DFT results

## SnSe₅ [C2/m]
G0W0 from r2SCAN (with r2SCAN's spin-orbit coupling added) results
calculated min. direct gap (G0W0, incl. SOC): 1.35 eV
calculated offset of the smallest direct gap above the band gap in G0W0 with SOC: 0.55 eV

## Al₄HfS₈ [P2/m]
G0W0 from r2SCAN (with r2SCAN's spin-orbit coupling added) results
calculated min. direct gap (G0W0, incl. SOC): 1.86 eV
calculated offset of the smallest direct gap above the band gap in G0W0 with SOC: 0.00 eV

## tetragonal YOF [P4/nmm]
G0W0 from r2SCAN (with r2SCAN's spin-orbit coupling added) results
calculated min. direct gap (G0W0, incl. SOC): 7.60 eV
calculated offset of the smallest direct gap above the band gap in G0W0 with SOC: 0.24 eV

## NbCl₄ [C2/m]
G0W0 from r2SCAN (with r2SCAN's spin-orbit coupling added) results
calculated min. direct gap (G0W0, incl. SOC): 2.58 eV
calculated offset of the smallest direct gap above the band gap in G0W0 with SOC: 0.03 eV

## ZnInSbTe [Pmn2₁]
G0W0 from r2SCAN (with r2SCAN's spin-orbit coupling added) results
calculated min. direct gap (G0W0, incl. SOC): 0.95 eV
calculated offset of the smallest direct gap above the band gap in G0W0 with SOC: 0.00 eV

## Sr₄MgSiTe₂Se [P6₃/mmc]
G0W0 from r2SCAN (with r2SCAN's spin-orbit coupling added) results
calculated min. direct gap (G0W0, incl. SOC): 2.11 eV
calculated offset of the smallest direct gap above the band gap in G0W0 with SOC: 0.70 eV

## Ga₃BSe₆ [P31m]
G0W0 from r2SCAN (with r2SCAN's spin-orbit coupling added) results
calculated min. direct gap (G0W0, incl. SOC): 1.79 eV
calculated offset of the smallest direct gap above the band gap in G0W0 with SOC: 0.09 eV

## ScSiS₃ [C2/m]
G0W0 from r2SCAN results
calculated min. direct gap (G0W0, incl. SOC): 2.66 eV
calculated offset of the smallest direct gap above the band gap in G0W0 with SOC: 0.09 eV

## CsCa₂NH₂ [P3̄m1]
G0W0 from r2SCAN (with r2SCAN's spin-orbit coupling added) results
calculated min. direct gap (G0W0, incl. SOC): 1.85 eV
calculated offset of the smallest direct gap above the band gap in G0W0 with SOC: 0.00 eV

## Mg₃W₄Se₄S₄Cl₆ [P1]
G0W0 from r2SCAN (with r2SCAN's spin-orbit coupling added) results
calculated min. direct gap (G0W0, incl. SOC): 2.15 eV
calculated offset of the smallest direct gap above the band gap in G0W0 with SOC: 0.00 eV

## Zn4GaAlAs2Se4 [C222]
G0W0 from r2SCAN (with r2SCAN's spin-orbit coupling added) results
calculated min. direct gap (G0W0, incl. SOC): 2.16 eV
calculated offset of the smallest direct gap above the band gap in G0W0 with SOC: 0.00 eV

## LuAlO₃ [Ia3̄]
G0W0 from r2SCAN (with r2SCAN's spin-orbit coupling added) results
calculated min. direct gap (G0W0, incl. SOC): 7.04 eV
calculated offset of the smallest direct gap above the band gap in G0W0 with SOC: 0.13 eV

## Li8TlPb2BiO12 [P2]
G0W0 from r2SCAN (with r2SCAN's spin-orbit coupling added) results
calculated min. direct gap (G0W0, incl. SOC): 2.58 eV
calculated offset of the smallest direct gap above the band gap in G0W0 with SOC: 0.17 eV

## orthorhombic ZnGeN2 [Pna21]
G0W0 from r2SCAN (with r2SCAN's spin-orbit coupling added) results
calculated min. direct gap (G0W0, incl. SOC): 3.45 eV
calculated offset of the smallest direct gap above the band gap in G0W0 with SOC: 0.00 eV

## NaBeSb [P63/mmc]
G0W0 from r2SCAN (with r2SCAN's spin-orbit coupling added) results
calculated min. direct gap (G0W0, incl. SOC): 2.39 eV
calculated offset of the smallest direct gap above the band gap in G0W0 with SOC: 0.75 eV

## yellow-phase RbSnI₃ [Pnma]
G0W0 from r2SCAN (with r2SCAN's spin-orbit coupling added) results
calculated min. direct gap (G0W0, incl. SOC): 1.68 eV
calculated offset of the smallest direct gap above the band gap in G0W0 with SOC: 0.00 eV

## Li2TeO4 [P21/c]
G0W0 from r2SCAN (with r2SCAN's spin-orbit coupling added) results
calculated min. direct gap (G0W0, incl. SOC): 4.85 eV
calculated offset of the smallest direct gap above the band gap in G0W0 with SOC: 0.00 eV

## Cd4ZnBe3S8 [Pc]
G0W0 from r2SCAN (with r2SCAN's spin-orbit coupling added) results
calculated min. direct gap (G0W0, incl. SOC): 3.72 eV
calculated offset of the smallest direct gap above the band gap in G0W0 with SOC: 0.00 eV

## monoclinic double perovskite Sr₂ScNbO₆
G0W0 from r2SCAN (with r2SCAN's spin-orbit coupling added) results
calculated min. direct gap (G0W0, incl. SOC): 5.12 eV
calculated offset of the smallest direct gap above the band gap in G0W0 with SOC: 0.02 eV

## Be2Ge2AsP3 [C2]
G0W0 from r2SCAN (with r2SCAN's spin-orbit coupling added) results
calculated min. direct gap (G0W0, incl. SOC): 1.97 eV
calculated offset of the smallest direct gap above the band gap in G0W0 with SOC: 0.32 eV

## rhombohedral RbGeI₃ [R3m]
G0W0 from r2SCAN (with r2SCAN's spin-orbit coupling added) results
calculated min. direct gap (G0W0, incl. SOC): 1.18 eV
calculated offset of the smallest direct gap above the band gap in G0W0 with SOC: 0.02 eV

## cinnabar-type HgTe
G0W0 from r2SCAN (with r2SCAN's spin-orbit coupling added) results
calculated min. direct gap (G0W0, incl. SOC): 1.01 eV
calculated offset of the smallest direct gap above the band gap in G0W0 with SOC: 0.07 eV

## Y₂Se₃ [R3̄m]
G0W0 from r2SCAN (with r2SCAN's spin-orbit coupling added) results
calculated min. direct gap (G0W0, incl. SOC): 3.55 eV
calculated offset of the smallest direct gap above the band gap in G0W0 with SOC: 0.58 eV

## pyrite-type CdS2 [Pa-3]
G0W0 from r2SCAN (with r2SCAN's spin-orbit coupling added) results
calculated min. direct gap (G0W0, incl. SOC): 2.66 eV
calculated offset of the smallest direct gap above the band gap in G0W0 with SOC: 0.23 eV

## Pb₂WMoO₈ [I4̄]
G0W0 from r2SCAN (with r2SCAN's spin-orbit coupling added) results
calculated min. direct gap (G0W0, incl. SOC): 4.49 eV
calculated offset of the smallest direct gap above the band gap in G0W0 with SOC: 0.15 eV

## Sr₃InN₃ [P6₃/m]
G0W0 from r2SCAN (with r2SCAN's spin-orbit coupling added) results
calculated min. direct gap (G0W0, incl. SOC): 1.22 eV
calculated offset of the smallest direct gap above the band gap in G0W0 with SOC: 0.16 eV

## Cd₄BeS₅ [I4̄]
G0W0 from r2SCAN (with r2SCAN's spin-orbit coupling added) results
calculated min. direct gap (G0W0, incl. SOC): 2.90 eV
calculated offset of the smallest direct gap above the band gap in G0W0 with SOC: 0.00 eV

## In4TeSe3 [R3m]
G0W0 from r2SCAN (with r2SCAN's spin-orbit coupling added) results
calculated min. direct gap (G0W0, incl. SOC): 1.27 eV
calculated offset of the smallest direct gap above the band gap in G0W0 with SOC: 0.00 eV

## TiSnF₆ [Fm3̄m]
G0W0 from r2SCAN (with r2SCAN's spin-orbit coupling added) results
calculated min. direct gap (G0W0, incl. SOC): 5.66 eV
calculated offset of the smallest direct gap above the band gap in G0W0 with SOC: 0.00 eV

## Hg₂SiO₄ [Fddd]
G0W0 from r2SCAN (with r2SCAN's spin-orbit coupling added) results
calculated min. direct gap (G0W0, incl. SOC): 3.63 eV
calculated offset of the smallest direct gap above the band gap in G0W0 with SOC: 0.00 eV

## ScIn3P4 [P63mc]
G0W0 from r2SCAN (with r2SCAN's spin-orbit coupling added) results
calculated min. direct gap (G0W0, incl. SOC): 2.41 eV
calculated offset of the smallest direct gap above the band gap in G0W0 with SOC: 0.00 eV

## AuAlTe₂ [I4̄2d]
G0W0 from r2SCAN (with r2SCAN's spin-orbit coupling added) results
calculated min. direct gap (G0W0, incl. SOC): 1.20 eV
calculated offset of the smallest direct gap above the band gap in G0W0 with SOC: 0.00 eV